Simulation summary

VMoN$_{2}$ (vanadium molybdenum nitride) (space group #166)
functional: PBEsol
average DOS within approximately ±0.2 eV of the Fermi level: 0.806 states/eV per atom
average electron speed at the Fermi level: 4.010 10⁵ m/s

Ta$_{3}$NbC$_{4}$ (tantalum niobium carbide) (space group #12)
functional: revTPSS
average DOS within approximately ±0.2 eV of the Fermi level: 0.336 states/eV per atom